First-principles data

We ran transition-state theory on RPBE with PBEsol's prefactor on a single Al adatom at an Mn-substituted A-type step of Al(111), with every second edge atom replaced by Mn (remark: the same calculation in r2SCAN+rVV10 missed its lab check on barriers; the adatom is partly embedded, or the surface buckles under it; the added element's arrangement is assumed) and found that its jump rate per path parallel to the step at its foot, 25 °C is 3.3e+07 s⁻¹, its jump rate per path parallel to the step at its foot, 100 °C is 3.7e+08 s⁻¹, its jump rate per path parallel to the step at its foot, 250 °C is 5.8e+09 s⁻¹ and its jump rate per path parallel to the step at its foot, 400 °C is 2.7e+10 s⁻¹.

We ran transition-state theory on RPBE with r2SCAN+rVV10's prefactor on a single Pt atom adsorbed at a close-packed step of Mo(110) (remark: the same calculation in r2SCAN+rVV10 missed its lab check on barriers) and found that its jump rate per path parallel to the step at its foot, 25 °C is 500000 s⁻¹, its jump rate per path parallel to the step at its foot, 100 °C is 1e+07 s⁻¹, its jump rate per path parallel to the step at its foot, 250 °C is 3.2e+08 s⁻¹ and its jump rate per path parallel to the step at its foot, 400 °C is 2.1e+09 s⁻¹.

We ran transition-state theory on RPBE with r2SCAN+rVV10's prefactor on a single Rh adatom at a B step (with a triangular microfacet) of Cu(111) (remark: the same calculation in r2SCAN+rVV10 missed its lab check on barriers; the adatom is metastable, as it's lower once it enters or rearranges the surface) and found that its jump rate per path parallel to the step at its foot, 25 °C is 880000 s⁻¹, its jump rate per path parallel to the step at its foot, 100 °C is 1.7e+07 s⁻¹, its jump rate per path parallel to the step at its foot, 250 °C is 5e+08 s⁻¹ and its jump rate per path parallel to the step at its foot, 400 °C is 3.3e+09 s⁻¹.

When a single Rh adatom at a B step (with a triangular microfacet), with Mn in every second site of its edge, of Rh(111) is calculated with transition-state theory on PBEsol (remark: the same calculation in r2SCAN+rVV10 missed its lab check on barriers; the adatom is metastable, as it's lower once it enters or rearranges the surface; the added element's arrangement is assumed), the jump rate per path parallel to the step at its foot, 25 °C is 2500 s⁻¹, the jump rate per path parallel to the step at its foot, 100 °C is 140000 s⁻¹, the jump rate per path parallel to the step at its foot, 250 °C is 1.4e+07 s⁻¹ and the jump rate per path parallel to the step at its foot, 400 °C is 1.9e+08 s⁻¹.

We ran transition-state theory on RPBE with r2SCAN+rVV10's prefactor on a single Re adatom at an A step (with a square microfacet) of Re(0001) (remark: the same calculation in r2SCAN+rVV10 missed its lab check on barriers) and found that its jump rate per path parallel to the step at its foot, 25 °C is 2.3e-06 s⁻¹, its jump rate per path parallel to the step at its foot, 100 °C is 0.0098 s⁻¹, its jump rate per path parallel to the step at its foot, 250 °C is 130 s⁻¹ and its jump rate per path parallel to the step at its foot, 400 °C is 26000 s⁻¹.

When a single Ir adatom at an Ru-substituted A-type step of Ir(111), with every second edge atom replaced by Ru is calculated with transition-state theory on PBEsol (remark: the same calculation in r2SCAN+rVV10 missed its lab check on barriers; the added element's arrangement is assumed), the jump rate per path parallel to the step at its foot, 25 °C is 6.4e-10 s⁻¹, the jump rate per path parallel to the step at its foot, 100 °C is 1.6e-05 s⁻¹, the jump rate per path parallel to the step at its foot, 250 °C is 1.6 s⁻¹ and the jump rate per path parallel to the step at its foot, 400 °C is 970 s⁻¹.

We ran transition-state theory on PBEsol on a single Ir adatom at an A step (with a square microfacet) of Ru(0001) (remark: the same calculation in r2SCAN+rVV10 missed its lab check on barriers) and found that its jump rate per path parallel to the step at its foot, 25 °C is 2.4e-09 s⁻¹, its jump rate per path parallel to the step at its foot, 100 °C is 4.5e-05 s⁻¹, its jump rate per path parallel to the step at its foot, 250 °C is 3.3 s⁻¹ and its jump rate per path parallel to the step at its foot, 400 °C is 1700 s⁻¹.